## diamond-cubic Ge (space group Fd-3m), Cu on Ge's site, net spin 2 μB at charge -1 and 1 μB at charge -2
r²SCAN + one-dimensional multiphonon theory with HSE06 coupling results
remark: the spin is unsure; depends on the cell's size; the carrier changes its orbital on the way; from an extrapolated curve; other routes probably dominate; such values missed their lab check badly, and real capture can be far faster
direct NMP electron capture cross section, 300 K, charge state -1: 1.4e-18 cm²

## amorphous form of InGaZnO<sub>4</sub>, In atom (neighbours O at 2.14, 2.14, 2.15, 2.17 and 2.25 Å; nearest metal In at 3.19 Å; 4.31 Å from the defect) at an O vacancy holding one H (charge 0; as H on metal; the missing O was bonded to 1 In, 1 Ga and 1 Zn; nearest metals Ga at 1.8 Å, In at 2.0 Å, Zn at 2.5 Å, Zn at 2.8 Å and Ga at 3.6 Å)
r2SCAN results
remark: a learned potential made the glass; it may ionize in a larger cell; this form is never the stable one in HSE06
s contribution to the local spin moment in the PAW sphere: 0.003 electrons
n<sub>p</sub>↑ − n<sub>p</sub>↓ within the atomic PAW sphere: 0.001 electrons
d spin density integrated over the atom's PAW sphere: 0.000 electrons

## HCOOH* → COOH* + H* on ethylbenzene-precovered Ru(0001) (1.3 molecules/nm²), 1.59 nm² cell, PhEt: ethylbenzene
rev-vdW-DF2 results
remark: this method missed its lab check on clean surfaces' barriers; any barrier to entering the layer is left out
transition-state level on the energy profile, with the gas-phase reactant as zero: -0.50 eV

## Q³ α-cristobalite SiO<sub>2</sub>(101) surface (4.9 SiOH nm⁻²), band of the rock of CH3 bonded to O (4 modes per cell) at the reacting site after the step O-H* + SiPh(OMe)3 → O-SiPh(OMe)2* + MeOH, supercell cross-section 1.6 nm²
PBEsol results
remark: not checked against measurements; the product may have lower forms; rough, from few k-points
integrated IR absorption intensity per cell, summed over both in-plane polarisations: 75 km/mol